Compound  System  Functional  Remark  Result
amorphous InGaZnO$_{4}$ with an areal OH density of 6.9 groups/nm²  reaction O-In(NMe2)2* + H2O → O-In(NMe2)(OH)* + HNMe2 (co-reactant's ligand exchange; following O-H* + In(NMe2)3 → O-In(NMe2)2* + HNMe2; the grafted In is bonded to one O and one OH of the surface), cell cross-section 1.16 nm² parallel to the surface  r²SCAN+rVV10  one patch of a glass that a learned potential made  length of the new In-O bond in the product 2.09 Å; length of the new H-O bond in the product 0.97 Å
hydroxylated rutile-SnO$_{2}$(110) carrying 4.7 terminal OH nm⁻² and 4.7 bridging OH nm⁻²  reaction O-H* + O-InMe2* → (O)2InMe* + CH4 (later ligand exchange; following O-H* + InMe3 → O-InMe2* + CH4; the grafted In is bonded to one O and one OH of the surface), cell cross-section 1.29 nm² parallel to the surface  r²SCAN+rVV10  sensitive to the slab's thickness  length of the new In-O bond in the product 2.30 Å
a-SiO$_{2}$ slab with 4.1 surface OH per nm²  reaction O-H* + InCp → O-In* + CpH (InCp = (cyclopentadienyl)indium), cell footprint 1.45 nm²  r²SCAN+rVV10  one patch of a glass that a learned potential made; the slab has a lower form  length of the new In-O bond in the product 2.13 Å
hexagonal wurtzite ZnO(0001) surface hydroxylated with 5.6 bridge-bonded OH per nm²  reaction O-H* + InMe3 → O-InMe2* + CH4 (first ligand exchange), cell cross-section 1.08 nm² parallel to the surface  r²SCAN+rVV10  the polar slab has an unscreened field  length of the new In-O bond in the product 2.10 Å